Calculated properties

Within r²SCAN+rVV10, a shorted capacitor of wurtzite Al0.67Sc0.33N (0001) between Ti-ended TiN(111) electrodes (8 cation planes thick, ordered alloy with zigzag chains of the rarer cation, rock-salt TiN strained to fit the film, abrupt single-domain model, polarized from bottom to top, with one N vacancy in the outermost layer at the top interface, one per 55 Å², neutral cell) (remark: not checked against measurements; the electrode is strained by up to 5.6%) is found to have a relaxed d<sub>min</sub>(vac–Sc) of 2.24 Å and a relaxed d<sub>min</sub>(vac–Al) of 1.99 Å.